fluorinated β-Ga2O3(010) with 2.9 terminal F and 8.7 μ-F per nm², Si atom (in C3H9Si; bonded to 3 C, and to F of the surface) of reacted SiMe3Cl (split into C3H9Si (on F) and Cl (on Ga)), coverage 0.73 × 10¹⁴ cm⁻² by r2SCAN+rVV10 (remark: the surface is metastable, as it has a lower form; other products may be lower) → shortest Si–C bond length 1.84 angstrom, max. Si-C bond distance 1.85 angstrom, silicon–fluorine bond distance to the surface 1.70 angstrom, height z (z = 0 at the top heavy atom of the adsorbate-free surface) 1.6 angstrom
α-cristobalite SiO2(101) with 4.9 single silanols per nm², Si atom (in C6H18BiClSbSi2; bonded to 3 C and Sb; one of 2 alike) of the adsorbed product of the step O-BiCl2* + Sb(SiMe3)3 → O-BiCl(Sb(SiMe3)2)* + SiMe3Cl (earlier: BiCl3 binds at O-H and loses Cl as HCl), coverage 0.61 per nm² by r2SCAN+rVV10 (remark: the product may have lower forms) → shortest Si–C bond length 1.86 angstrom, max. Si-C bond distance 1.87 angstrom, Si-Sb bond distance 2.59 angstrom, height z (z = 0 at the top heavy atom of the adsorbate-free surface) 2.7 angstrom